compound & space group & system & method & remark & VBM depth below vacuum [eV] \\
\hline
(110) monoclinic In2Ge2O7 surface & - & 10.6 Å slab & PBEsol & - & 7.23 \\
In2GaAs2Sb & Cm & (010) surface, 4.3 Å film & PBEsol & - & 5.01 \\
CdI2-type NiO2 & - & two-dimensional (2D) nanosheet, 2 ML & HSE06 & - & 9.47 \\
(100) In4GaSb5 surface & I-4m2, #119 & 4.6 Å slab & r2SCAN & - & 4.97 \\
HfSSe & P3m1, #156 & two-dimensional (2D) nanosheet, 5 ML & LDA & doubtful & 5.89 \\
InGaSe2 & P-3m1 & sheet, 2 layers & r2SCAN+D3(BJ) & - & 5.73 \\
InGa2Se3 & Cm, #8 & two-dimensional (2D) nanosheet, 2 ML & LDA & doubtful & 5.62 \\
Ga2In3As5 & R3m & (11-20) surface, 8.4 Å film & LDA & - & 5.08 \\
(101) TlGaTe2 surface & I4/mcm, #140 & 5.3 Å slab & PBE & - & 4.69 \\
(0001) α-quartz GeO2 surface & P3_221, #154 & 9.4 Å slab & PBE & - & 8.05 \\
chalcopyrite AgInS2 & I-42d & (110) surface, 4.1 Å film & HSE06@PBE & - & 6.80 \\
Sn2Ge2S5Se3 & - & two-dimensional (2D) nanosheet & revPBE & doubtful & 5.80 \\